DFT results

non-spin-polarized r²SCAN+rVV10//rev-vdW-DF2 in VASP predicts that the reaction Al(N(CH3)2)2Cl* → Al(N(CH3)2)Cl* + N(CH3)2* on RhAl(110) (remark: the same calculation in rev-vdW-DF2 missed its lab check; these minima needn't be the lowest) has a forward activation energy from the local minimum immediately preceding the transition state of 0.704 eV and a reverse barrier from the local minimum just after the transition state of 0.589 eV.

non-spin-polarized r²SCAN+rVV10//rev-vdW-DF2 gives the reaction cyclo[CH(SiCl)CHCHCHCH]* → (Cp)* + SiCl* on TaSi2(10-12) (remark: the same calculation in rev-vdW-DF2 missed its lab check; these minima needn't be the lowest) a forward activation energy from the local minimum immediately preceding the transition state of 0.183 eV and a reverse barrier from the local minimum just after the transition state of 0.133 eV.

non-spin-polarized r²SCAN+rVV10//rev-vdW-DF2 gives the reaction SiHCl2* → SiHCl* + Cl* on CsCl-type RuSi(110) (remark: the same calculation in rev-vdW-DF2 missed its lab check; these minima needn't be the lowest) a forward activation energy from the local minimum immediately preceding the transition state of 0.785 eV and a reverse barrier from the local minimum just after the transition state of 0.033 eV.

non-spin-polarized r²SCAN+rVV10//rev-vdW-DF2 gives the reaction CHCHCHC* → CCHCHC* + H* on IrAl(110) (remark: the same calculation in rev-vdW-DF2 missed its lab check; these minima needn't be the lowest) a forward activation energy from the local minimum immediately preceding the transition state of 0.276 eV and a reverse barrier from the local minimum just after the transition state of 0.462 eV.